Simulation summary

WC predicts that BaNiF6 (R-3m) (ε_[1-100] = +1%, uniaxial) has an energy relative to the unstrained cell of 0.050 meV/atom and a uniaxial stress, positive in tension of 0.551 GPa.
PET-OMat-S+D3(BJ) (machine-learned potential) predicts that ordered Ga0.6Al0.4P0.2As0.8 (R3m) (ε_[11-20] = -0.8%, uniaxial) has an energy relative to the unstrained cell of 0.510 meV/atom and a uniaxial stress, positive in tension of -0.902 GPa.
SG4 gives tetragonal scheelite BiVO4 (+2% equibiaxial strain in (001), other strain components zero) an energy relative to the unstrained cell of 9.003 meV/atom and a mean in-plane stress, positive in tension of 5.907 GPa.
HSE12s predicts that ordered Ta0.5Nb0.5SiC2 (P3m1) (-4.5% equibiaxial strain in (10-10), other strain components zero) has an energy relative to the unstrained cell of 89.89 meV/atom and a mean in-plane stress, positive in tension of -29.05 GPa.
optB88-vdW gives zincblende GaN (F-43m) (+3% equibiaxial strain in (110), other strain components zero) an energy relative to the unstrained cell of 26.45 meV/atom and a mean in-plane stress, positive in tension of 11.40 GPa.
MACE-MPA-0+D3(BJ) (machine-learned potential) predicts that HfSnS4 (P3m1) (biaxial ε∥ = -0.75%, (0001) plane) has an energy relative to the unstrained cell of 1.406 meV/atom and a mean in-plane stress, positive in tension of -1.399 GPa.
DFT (r2SCAN) predicts that ordered In0.2Ga0.8P0.6Sb0.4 (R3m) (biaxial ε∥ = +1.5%, (0001) plane) has an energy relative to the unstrained cell of 4.922 meV/atom and a mean in-plane stress, positive in tension of 2.074 GPa.
DFT (PBEsol) predicts that B2NP (P-4m2) (ε_[001] = +1%, uniaxial) has an energy relative to the unstrained cell of 1.194 meV/atom and a uniaxial stress, positive in tension of 4.553 GPa.
BEEF-vdW gives K2InBiCl6 (R3) (+1.12% shear deformation between [11-20] and [0001]) an energy relative to the unstrained cell of 0.085 meV/atom and a shear stress of 0.060 GPa.
PET-MAD-S 1.6 (machine-learned potential) gives CsRb2BiF6 (R3) (-0.5% biaxial strain in the (0001) plane) an energy relative to the unstrained cell of 0.156 meV/atom and a mean in-plane stress, positive in tension of -0.210 GPa.
rSCAN predicts that hexagonal-diamond Ge (P63/mmc) (+2% uniaxial strain along [1-100], other dimensions held) has an energy relative to the unstrained cell of 3.845 meV/atom and a uniaxial stress, positive in tension of 2.814 GPa.
vdW-DF3-opt2 predicts that Ca2AsPS6 (R3) (biaxial ε∥ = +0.5%, (0001) plane) has an energy relative to the unstrained cell of 0.301 meV/atom and a mean in-plane stress, positive in tension of 0.419 GPa.
DFT (PBEsol) predicts that HgPbSe2 (P-4m2) (biaxial ε∥ = +1%, (110) plane) has an energy relative to the unstrained cell of 0.376 meV/atom and a mean in-plane stress, positive in tension of 0.178 GPa.
PET-MAD-S 1.6 (machine-learned potential) predicts that SrTe (P63/mmc) (ε_[11-20] = +2.4%, uniaxial) has an energy relative to the unstrained cell of 3.006 meV/atom and a uniaxial stress, positive in tension of 1.067 GPa.
DFT (r2SCAN) gives LiNbO3-type MgTiO3 (R3c) (ε_[11-20] = +2%, uniaxial) an energy relative to the unstrained cell of 3.263 meV/atom and a uniaxial stress, positive in tension of 5.167 GPa.
hybrid DFT (HSE06) predicts that Sn6Si3Ge (R3m) (+1% uniaxial strain along [11-20]) has an energy relative to the unstrained cell of 1.032 meV/atom and a uniaxial stress, positive in tension of 1.113 GPa.
r2SCAN+D3(BJ) predicts that 3R-WS2 (ε_[1-100] = +1.2%, uniaxial) has an energy relative to the unstrained cell of 1.864 meV/atom and a uniaxial stress, positive in tension of 2.802 GPa.
GFN1-xTB (tight binding) predicts that Ga4Al2P3As3 (P-4m2) (+4.5% uniaxial strain along [100], other dimensions held) has an energy relative to the unstrained cell of 14.67 meV/atom and a uniaxial stress, positive in tension of 4.493 GPa.
DFT (r2SCAN) predicts that CsTiO6Cl (P312) (biaxial ε∥ = -2.4%, (0001) plane) has an energy relative to the unstrained cell of 14.37 meV/atom and a mean in-plane stress, positive in tension of -6.404 GPa.
PET-OMAD-S (machine-learned potential) gives KAuO2 (Cmcm) (-0.75% biaxial strain in the (001) plane) an energy relative to the unstrained cell of 0.411 meV/atom and a mean in-plane stress, positive in tension of -0.477 GPa.
GAM gives Si (Ia-3) (-1% biaxial strain in the (001) plane) an energy relative to the unstrained cell of 2.734 meV/atom and a mean in-plane stress, positive in tension of -2.152 GPa.
SevenNet-l3i5 (machine-learned potential) gives Hg5SSeTe3 (R3m) (-2% uniaxial strain along [0001]) an energy relative to the unstrained cell of 2.012 meV/atom and a uniaxial stress, positive in tension of -0.939 GPa.
vdW-DF-C09 predicts that Mg2Si (Fm-3m) (+2% uniaxial strain along [111], other dimensions held) has an energy relative to the unstrained cell of 3.175 meV/atom and a uniaxial stress, positive in tension of 2.228 GPa.
PET-OMat-S (machine-learned potential) gives ordered Al0.5In0.5N (P-4m2) (+3% [100] uniaxial strain, lateral dimensions fixed) an energy relative to the unstrained cell of 10.16 meV/atom and a uniaxial stress, positive in tension of 8.096 GPa.